Calculated properties

Within DFT-PBEsol, Au substituting for Ga in D019 Fe3Ga (space group P63/mmc) (1 in 6) is found to have a density of states within about 0.4 eV of the Fermi level of 0.946 states/eV per atom, a spin polarisation near the Fermi level of -3.49 %, a net spin moment of the cell of 38.79 μB and a largest spin moment on one atom of 2.226 μB.
the (100) ordered CdS0.2Se0.8 surface (space group #119) (8.5 Å thin film) was studied in DFT-HSE06, where its computed band gap equals 2.26 eV.